{"formula": "orthorhombic La2TiO5", "xc": "r2SCAN meta-GGA", "net magnetic moment [μB/atom]": 0.00}
{"formula": "NdCd12", "sg": "I4/mmm", "xc": "r2SCAN meta-GGA", "remark": "4f moments left out", "net magnetic moment [μB/atom]": 0.00}
{"formula": "Lu2MoO6", "sg": "P321", "xc": "r²SCANh", "net magnetic moment [μB/atom]": 0.00}
{"formula": "Ga2S3 (gallium(III) sulfide)", "sg": "R-3c", "xc": "r2SCAN meta-GGA", "net magnetic moment [μB/atom]": 0.00}
{"formula": "Ti5Nb3", "sg": "P4/mmm", "xc": "DFT (PBEsol)", "net magnetic moment [μB/atom]": 0.00}
{"formula": "Sr3ZnNb2O9 (strontium zinc niobate)", "sg": "P-3m1", "xc": "r2SCAN meta-GGA", "net magnetic moment [μB/atom]": 0.00}
{"formula": "Pr2O2Se", "sg": "P-3m1", "xc": "r2SCAN meta-GGA", "remark": "4f moments left out", "net magnetic moment [μB/atom]": 0.00}
{"formula": "Na3LiGa4Si8O24", "sg": "P2", "xc": "r2SCAN meta-GGA", "net magnetic moment [μB/atom]": 0.00}
{"formula": "Ca5Sb3", "sg": "P63/mcm", "xc": "r2SCAN meta-GGA", "remark": "the magnetic order is undecided", "net magnetic moment [μB/atom]": 0.12}
{"formula": "CaBi4O9", "sg": "P2/c", "xc": "r²SCAN+rVV10", "net magnetic moment [μB/atom]": 0.00}
{"formula": "Sr5Cr5O14", "sg": "Cm", "xc": "r2SCAN meta-GGA", "net magnetic moment [μB/atom]": 0.00}
{"formula": "Pt5ZnGe", "sg": "P4/mmm", "xc": "r2SCAN meta-GGA", "net magnetic moment [μB/atom]": 0.00}
{"formula": "Th3IrTe2", "sg": "P4/mmm", "xc": "r2SCAN meta-GGA", "remark": "the magnetic order is undecided", "net magnetic moment [μB/atom]": 0.19}
{"formula": "zinc-blende GeSi", "xc": "r²SCAN+rVV10", "net magnetic moment [μB/atom]": 0.00}
{"formula": "HfMnCo4", "sg": "F-43m", "xc": "r2SCAN meta-GGA", "net magnetic moment [μB/atom]": 1.58}
{"formula": "Rb2MoO4", "sg": "C2/m", "xc": "r2SCAN meta-GGA", "net magnetic moment [μB/atom]": 0.00}
{"formula": "B1 magnesium oxide", "xc": "HSE06 hybrid DFT", "net magnetic moment [μB/atom]": 0.00}
{"formula": "Bi2SiSe4", "sg": "R3m", "xc": "r²SCAN+rVV10", "net magnetic moment [μB/atom]": 0.00}
{"formula": "NbP (niobium phosphide)", "sg": "I41md", "xc": "r2SCAN meta-GGA", "net magnetic moment [μB/atom]": 0.00}
{"formula": "half-Heusler ZrCoSb", "xc": "r2SCAN meta-GGA", "net magnetic moment [μB/atom]": 0.00}
{"formula": "ZnAlCrO4", "sg": "P4122", "xc": "r²SCAN+U", "net magnetic moment [μB/atom]": 0.00}
{"formula": "FeHfCl6", "sg": "P-31c", "xc": "r²SCAN+U+rVV10", "remark": "the magnetic order is undecided", "net magnetic moment [μB/atom]": 0.00}
{"formula": "U2Tc", "sg": "Cmmm", "xc": "r2SCAN meta-GGA", "net magnetic moment [μB/atom]": 0.09}
{"formula": "CaLaCoNbO6", "sg": "Pc", "xc": "r²SCAN+U", "net magnetic moment [μB/atom]": 0.00}
{"formula": "Nb5Rh", "sg": "Cmmm", "xc": "DFT (PBEsol)", "net magnetic moment [μB/atom]": 0.00}
{"formula": "Sc2SiS", "sg": "R-3m", "xc": "r2SCAN meta-GGA", "net magnetic moment [μB/atom]": 0.00}
{"formula": "Y2Bi", "sg": "P4/nmm", "xc": "r²SCAN+rVV10", "remark": "the magnetic order is undecided", "net magnetic moment [μB/atom]": 0.11}
{"formula": "MgCd4Te5", "sg": "I-4m2", "xc": "HSE06 hybrid DFT", "net magnetic moment [μB/atom]": 0.00}
{"formula": "CoC6N6H3 (hexacyanocobaltic acid)", "sg": "P-31m", "xc": "r²SCAN+rVV10", "net magnetic moment [μB/atom]": 0.00}
{"formula": "AgCrO4", "sg": "P-1", "xc": "r²SCANh", "net magnetic moment [μB/atom]": 0.00}
{"formula": "Ba2AsI", "sg": "R-3m", "xc": "r²SCAN+rVV10", "net magnetic moment [μB/atom]": 0.00}
{"formula": "Rh4GaGe3", "sg": "R3", "xc": "r²SCAN+rVV10", "net magnetic moment [μB/atom]": 0.00}